Computed values

Formula, Symmetry, Theory, Remark, Hole conductivity effective mass (directional harmonic mean) [m_0]
PbCaBa₂S₄, "P2/m, No. 10", r2SCAN+rVV10, doubtful, 0.625